formula & case & theory & remark & long-range migration enthalpy E$_m$ from the ground-state site, q = +1 [eV] \\
\hline
a-In-Ga-Sn-O (In:Ga:Sn = 4:1:1) containing an H_i defect & 155-atom cell, configuration 4 & DFT-HSE06 & a learned potential made the glass; the activation energy is too high, to judge by measurements on In-Ga-Zn oxides & 1.61 \\